Computed values

Compound  Symmetry  Theory  Result
indium aluminum nitride (InAlN2)  P3m1, no. 156  DFT-PBEsol  electron effective mass 0.14 m_e
delta-Al3Pd2  P-3m1, no. 164  DFT-PBEsol  volume 16 Å³/atom